Q: What does HSE06 hybrid DFT give for MnLaSi (P4/nmm)?
A: The density is 5.40 g/cm³ and the energy above competing phases is -42 meV/atom.

Task: estimate the r2SCAN meta-GGA result for Cu3Te (Pmmn).
Answer: density 7.71 g/cm³, energy above competing phases 207 meV/atom, cohesive energy 3.34 eV/atom and states at Fermi level 0.26 per eV per atom

Task: estimate the r2SCAN meta-GGA result for ZnAuTbAs2 (P3m1).
Answer: density 9.04 g/cm³ and states at Fermi level 0.003 per eV per atom

Task: estimate the r2SCAN meta-GGA result for Zr3Ta2N4 (P63/mmc).
Answer: density 10.21 g/cm³, energy above competing phases 59 meV/atom, cohesive energy 7.38 eV/atom and states at Fermi level 0.24 per eV per atom

Q: What does r2SCAN+D4 give for TiSeS (P-3m1)?
A: The density is 4.19 g/cm³ and the states at Fermi level is 0.11 per eV per atom.

Q: What does r2SCAN+rVV10 give for TaCoTe2 (Pmna)?
A: The density is 9.11 g/cm³, the energy above competing phases is 90 meV/atom, the cohesive energy is 4.88 eV/atom and the states at Fermi level is 0.53 per eV per atom.

Experimentally, NdN (Fm-3m) has a density of 7.69 g/cm³.
Task: estimate the r2SCAN meta-GGA result for NdN (F-43m).
Answer: density 6.30 g/cm³

Q: What does r2SCAN meta-GGA give for betaII-VLi3O4?
A: The density is 2.69 g/cm³, the energy above competing phases is -154 meV/atom and the cohesive energy is 5.15 eV/atom.

Task: estimate the r2SCAN meta-GGA result for V2MgRb2Cs4PoO8 (P-3m1).
Answer: density 4.10 g/cm³, energy above competing phases 46 meV/atom and cohesive energy 4.49 eV/atom

Q: What does r2SCAN+rVV10 give for Ta3S (P4/nmm) (spin-restricted)?
A: The density is 13.85 g/cm³, the cohesive energy is 7.56 eV/atom and the states at Fermi level is 0.56 per eV per atom.

Q: What does r2SCAN meta-GGA give for Re3I5Cl4 (P2_1/m)?
A: The density is 5.11 g/cm³, the energy above competing phases is 4 meV/atom and the cohesive energy is 3.29 eV/atom.

Q: What does r2SCAN meta-GGA give for Sn2InAgSe2S4 (I4_1/amd)?
A: The density is 5.20 g/cm³, the energy above competing phases is 5 meV/atom and the cohesive energy is 3.37 eV/atom.

Task: estimate the r2SCAN meta-GGA result for MoSc4Lu2N8 (Cm).
Answer: density 6.55 g/cm³ and cohesive energy 6.29 eV/atom

Q: What does r2SCAN meta-GGA give for IrCu2O3 (C2/m)?
A: The density is 8.64 g/cm³, the energy above competing phases is 120 meV/atom, the cohesive energy is 4.54 eV/atom and the states at Fermi level is 0.31 per eV per atom.

Q: What does r2SCAN meta-GGA give for Ta26YC27 (Fm-3m)?
A: The density is 14.01 g/cm³, the energy above competing phases is 8 meV/atom, the cohesive energy is 8.39 eV/atom and the states at Fermi level is 0.29 per eV per atom.

Measurements on GaLiO2 (phase not stated) find a density of 4187 kg/m³ (single crystal, orthorhombic 2mm).
Q: What does r2SCAN+rVV10 give for GaLiO2 (Pnma)?
A: The density is 5.28 g/cm³ and the cohesive energy is 4.76 eV/atom.

Experimentally, BeTe (F-43m) has a density of 5.09 g/cm³ and a cohesive energy of 661 kJ/mol (heats of formation).
Task: estimate the r2SCAN+rVV10 result for BeTe (P42/mnm).
Answer: density 4.83 g/cm³, energy above competing phases 77 meV/atom and cohesive energy 3.58 eV/atom

Task: estimate the r2SCAN meta-GGA result for Pd2Sr2Sb (Immm).
Answer: density 6.73 g/cm³, energy above competing phases 46 meV/atom, cohesive energy 3.75 eV/atom and states at Fermi level 0.36 per eV per atom

Q: What does r2SCAN+U give for Zn6La10O21 (Fmm2)?
A: The density is 6.78 g/cm³.

Q: What does r2SCAN meta-GGA give for Ti3Al3La5O18 (P-1)?
A: The density is 5.91 g/cm³, the energy above competing phases is 25 meV/atom and the cohesive energy is 6.87 eV/atom.

Q: What does r2SCAN+U give for V2CuCs2O8 (P2_1)?
A: The density is 3.76 g/cm³ and the energy above competing phases is 132 meV/atom.

Task: estimate the r2SCAN+rVV10 result for Cu12Bi20Y2KO24Se10 (P4mm).
Answer: density 8.67 g/cm³, energy above competing phases 88 meV/atom, cohesive energy 4.04 eV/atom and states at Fermi level 0.16 per eV per atom

Q: What does r2SCAN meta-GGA give for Zr2Sc2BaC3 (P2_1/m)?
A: The density is 4.11 g/cm³, the energy above competing phases is 22 meV/atom, the cohesive energy is 6.24 eV/atom and the states at Fermi level is 0.25 per eV per atom.

Q: What does r2SCAN meta-GGA give for LiYbYWO6 (P21)?
A: The density is 7.95 g/cm³, the energy above competing phases is 16 meV/atom and the cohesive energy is 6.31 eV/atom.